First-principles data

| Crystal | Case | Method | Remark | Result |
|---|---|---|---|---|
| CH₃CH₂CH₂ on η2-CuAl(001), Al/Cu termination, axes chosen so that b < c < a | - | optB88-vdW//rev-vdW-DF2 | the same calculation in rev-vdW-DF2 missed its lab check | E_f (vs. CH₄(g), H₂(g)) 1.08 eV |
| CH₃CH₂O(ads) on PF₃-precovered Mo(110) with a PF₃ areal density of 3.6 × 10^14 cm⁻² | lateral cell area: 1.12 nm² | RPBE//rev-vdW-DF2 | the same calculation in rev-vdW-DF2 missed its lab check on clean surfaces | energy of formation from CH₄(g), H₂O(g) and H₂(g) 1.00 eV; adsorption energy penalty vs. the clean surface (positive = weaker binding) 0.04 eV |
| SiH₃SiH₂* on Mo₃Si(110) (Si-terminated) with 5.9 I per nm² pre-adsorbed | lateral cell area: 1.35 nm² | rev-vdW-DF2 | this method missed its lab check on clean surfaces | E_f (vs. SiH₄(g), H₂(g)) 0.00 eV |
| CH3CH(CH2)CH3 adsorbed on Al-terminated NiAl(100) | - | optB88-vdW//rev-vdW-DF2 | the same calculation in rev-vdW-DF2 missed its lab check | E_f (vs. CH₄(g), H₂(g)) 1.40 eV |
| F_O defect in a-Ga-Zn-O (Ga/Zn = 5/1) | mean over 9 sites with 2 Ga around the defect's anion, Fermi level at the conduction band minimum, against ½F2 and ½O2 | HSE06 | a learned potential made the glass; not checked against measurements | defect formation energy E^f[X^q] for q = +1 0.18 eV; defect formation energy E^f[X^q] for q = -1 0.30 eV |
| substitutional Cl at the O site in a-InGaZnO with In:Ga:Zn = 5:1:3 | O site with d(O–Zn) = 2.10 Å and d(O–In) = 2.10, 2.12, 2.33 Å in the defect-free cell, ε_F at CBM, μ = ½E(Cl₂) and ½E(O₂) | HSE06 (relaxed in HSE06) | a learned potential made the glass; not checked against measurements; one site in one model; includes a lasting rearrangement of the glass | defect formation energy E^f[X^q] for q = +1 1.21 eV |
| SiH₃ adsorbed on the Ir(111) surface precovered with 7.8 × 10^14 Cl atoms/cm² | lateral cell area: 1.03 nm² | rev-vdW-DF2 | this method missed its lab check on clean surfaces; a bond is so stretched that an adsorbate may be little more than its pieces; the layer rearranges into a higher form than its reference, and a lower one may exist; an adsorbed state may be short-lived; the search may have missed a lower arrangement of the layer | E_f (vs. SiH₄(g), H₂(g)) -1.38 eV |
| CH₃CH₂O/Ru(0001) precovered with dmbd at a density of 1.3 nm⁻² | 1.59 nm² cell, dmbd: 2,3-dimethylbutadiene | optB88-vdW//rev-vdW-DF2 | the same calculation in rev-vdW-DF2 missed its lab check on clean surfaces | energy of formation from CH₄(g), H₂O(g) and H₂(g) 0.72 eV |
| interstitial H atom near the interface of a HfO₂ layer on Ge(001) | 0.2 Å into the amorphous HfO2 from interface 1, the upper (001) face of Ge against HfO2, bonded to 1 O at charge +1, bonded to 1 O at charge -1, Fermi level at the VBM of Ge, against H2 molecules | HSE06 | one site in one model; includes a wider rearrangement of the stack; not converged with the cell's size; not checked against measurements | E^f (q = +1) -1.27 eV |
| CCHCHC adsorbed on Rh(100) | - | optB88-vdW//rev-vdW-DF2 | the same calculation in rev-vdW-DF2 missed its lab check | E_f (vs. CH₄(g), H₂(g)) 3.71 eV |
| Ga on As's site near the interface of Al2O3 on In0.5Ga0.5As(110) | 0.7 Å into the In0.5Ga0.5As from interface 1, the upper (110) face of In0.5Ga0.5As against Al2O3, at a site bonded to 1 Al + 2 Ga + 1 In, Fermi level at the VBM of In0.5Ga0.5As, against α-Ga and grey As | r2SCAN | one site in one model; not checked against measurements | E^f (q = +2) 0.70 eV; E^f (q = 0) 0.17 eV |
| AlClI₃ adsorbed on the Al-terminated Ni₂Al₃(101̄1) surface | - | RPBE//rev-vdW-DF2 | the same calculation in rev-vdW-DF2 missed its lab check; an adsorbate has partly split; some starts fell apart, so it may be short-lived | ΔE_f [Al(s), HCl(g), HI(g), H₂(g) reference] -5.59 eV |
| interface-adjacent O vacancy for o-HfO₂(100) on a-Al₂O₃ | 5.9 Å into the orthorhombic HfO2 from interface 1, at a site bonded to 3 Hf, Fermi level at the VBM of orthorhombic HfO2, against O2 molecules | r2SCAN | one site in one model; the defect moves or rebonds away from this site; not checked against measurements | E^f (q = +2) -1.06 eV |
| CH₂C(O)CHCC adsorbed on the Al/Ru-terminated RuAl(110) surface | - | RPBE//rev-vdW-DF2 | the same calculation in rev-vdW-DF2 missed its lab check | energy of formation from CH₄(g), H₂O(g) and H₂(g) 7.37 eV |
| V_O near the a-Al₂O₃/bixbyite-In₂O₃(001) interface | 0.0 Å into the amorphous Al2O3 from interface 2, at a site bonded to 2 Al + 2 In, Fermi level at the VBM of bixbyite In2O3, against O2 molecules | HISS | one site in one model; the defect moves or rebonds away from this site; not converged with the cell's size; not checked against measurements | E^f (q = 0) 4.94 eV |
| CH₃N(CH₃)NH_ads on platinum (111) | - | r2SCAN+rVV10//rev-vdW-DF2 | the same calculation in rev-vdW-DF2 missed its lab check | energy of formation from CH₄(g), NH₃(g) and H₂(g) 2.09 eV |
| Cu(P(CH3)3)Cp adsorbed on Al-terminated θ-CuAl2(001) precovered with 21.9 Cu per nm² | lateral cell area: 1.83 nm² | rev-vdW-DF2 | this method missed its lab check on clean surfaces; the layer has a lower arrangement that the search missed; the layer is metastable | formation energy (against Cu(P(CH3)3)Cp(g)) -2.63 eV; adsorption energy penalty vs. the clean surface (positive = weaker binding) -0.86 eV |
| molecule of N₂ occupying an interstice in an amorphous oxide of Ga and Zn in the atomic ratio 1:5 | for E_F at the CB minimum and a reservoir of N₂ gas, at the edge of a void where it settles at charge 0 as undissociated N₂, one N having zero metal coordination and its partner attached to Zn at 2.44 Å | r2SCAN | a learned potential made the glass; not checked against measurements; without dispersion; one site in one model | defect formation energy E^f[X^q] for q = 0 1.02 eV |
| O interstitial near the amorphous ZrO₂/amorphous Al₂O₃ interface | 1.2 Å into the amorphous Al2O3 from interface 2, bonded to 1 Al + 1 O + 1 Zr at charge 0, bonded to 2 Al + 1 Zr at charge -2, Fermi level at the VBM of amorphous ZrO2, against O2 molecules | HSE06 | one site in one model; the defect moves or rebonds away from this site; not converged with the cell's size; its depth differs with its charge; not checked against measurements | E^f (q = -2) 4.92 eV |
| O vacancy near the HfO₂/Ga-terminated GaAs(001) interface | 2.3 Å into the amorphous HfO2 from interface 2, the lower cation-terminated (001) face of GaAs against HfO2, at a site bonded to 3 Hf, Fermi level at the VBM of GaAs, against O2 molecules | HSE06 | one site in one model; not checked against measurements | E^f (q = 0) 6.72 eV |
| H interstitial (H_i) near the interface, nitrided SiO₂ on 4H-SiC polar faces | 0.3 Å into the amorphous SiO2 from interface 2, the C face, (000-1), of 4H-SiC against nitrided SiO2, bonded to 1 N at charge +1, bonded to 1 C at charge -1, Fermi level at the VBM of 4H-SiC, against H2 molecules | r2SCAN | one site in one model; includes a wider rearrangement of the stack; its rebonding leaves an atom further out short of a bond; not checked against measurements | E^f (q = 0) -0.12 eV; E^f (q = -1) 1.06 eV |
| adsorbed MoF₂ on the Mo–Si-terminated t-MoSi₂(110) surface (t = tetragonal) | - | r2SCAN+rVV10//rev-vdW-DF2 | the same calculation in rev-vdW-DF2 missed its lab check | formation energy referenced to solid Mo and gas-phase HF and H₂ -1.60 eV |
| V_N near the interfaces of SiO₂ on polar-terminated Al₀.₂₅Ga₀.₇₅N | 3.2 Å into the Al0.25Ga0.75N from interface 2, the N face, (000-1), of Al0.25Ga0.75N against SiO2, at a site bonded to 2 Al + 2 Ga, Fermi level at the VBM of Al0.25Ga0.75N, against N2 molecules | HSE06 | one site in one model; includes a wider rearrangement of the stack; not converged with the cell's size; not checked against measurements | E^f (q = +1) 0.84 eV; E^f (q = 0) 4.46 eV |
| interstitial H near the orthorhombic HfO₂(100)/amorphous SiO₂ interface | 6.4 Å into the amorphous SiO2 from interface 1, bonded to 1 O at charge +1, bonded to 1 Si at charge -1, Fermi level at the VBM of orthorhombic HfO2, against H2 molecules | r2SCAN | one site in one model; the H stays a proton, with its electrons on the stack's own atoms; not checked against measurements | E^f (q = 0) 2.20 eV |
| interstitial F in amorphous In-Ga oxide (In:Ga = 1:5) | at a site where it rests at charge -1 as a fluoride ion, with F bonded to Ga at 1.83 Å, In at 2.15 Å, Fermi level at the conduction band minimum, against ½F2 | DD-PBE0 | a learned potential made the glass; not checked against measurements; one site in one model | defect formation energy E^f[X^q] for q = -1 -3.81 eV |
| silicon vacancy close to the Si(001)/Si₂N₂O interface | on the Si side, 3.5 Å from interface 1, site with 4 Si nearest neighbors, Fermi level at the Si valence band maximum, Si reservoir | HISS | one site in one model; a nearby site is lower; a lower state of another sort isn't counted; a broken-symmetry spin state; not checked against measurements | E^f (q = +2) 4.46 eV; E^f (q = -1) 5.48 eV |
| CH adsorbed on Si-terminated MnP-structured RhSi(011) (b < a < c) precovered with 12.6 Si nm⁻² | lateral cell area: 1.58 nm² | r2SCAN+rVV10//rev-vdW-DF2 | the same calculation in rev-vdW-DF2 missed its lab check on clean surfaces; the search may have missed a lower arrangement of the layer | E_f (vs. CH₄(g), H₂(g)) 0.02 eV; adsorption energy penalty vs. the clean surface (positive = weaker binding) -2.04 eV |
| silicon vacancy close to the Si(111)/SiO₂ interface | on the Si side, 4.9 Å from interface 1, site with 4 Si nearest neighbors, Fermi level at the Si valence band maximum, Si reservoir | HISS | one site in one model; not checked against measurements | E^f (q = +2) 4.24 eV |
| SiH₃SiH₂ on the Ni-terminated (100) surface of δ-Ni₂Si (axes b < a < c) bearing 13.4 Si atoms per nm² | lateral cell area: 1.05 nm² | optB88-vdW//rev-vdW-DF2 | the same calculation in rev-vdW-DF2 missed its lab check on clean surfaces; the surface itself rearranges | E_f (vs. SiH₄(g), H₂(g)) -1.04 eV |
| chlorine interstitial in a-In₂O₃ | mean over sites, Fermi level at the conduction band minimum, against ½Cl₂ | HISS | a learned potential made the glass; not checked against measurements | defect formation energy E^f[X^q] for q = -1 -0.85 eV |
| COOH* on TiSi₂(131) (C54 phase, Si/Ti termination, cell with a < b < c) | - | rev-vdW-DF2 | this method missed its lab check | energy of formation from H₂O(g), CH₄(g) and H₂(g) 0.62 eV |
| atomic H adsorbed on Al-terminated Al3Ti(110) precovered with 15.0 F per nm² | 1.4 nm² cell | r2SCAN+rVV10//rev-vdW-DF2 | the same calculation in rev-vdW-DF2 missed its lab check on clean surfaces; the surface itself rearranges; the layer has a lower arrangement that the search missed; may include a further rebuilding of the surface | formation energy relative to H₂(g) -0.54 eV; adsorption energy penalty vs. the clean surface (positive = weaker binding) -0.35 eV |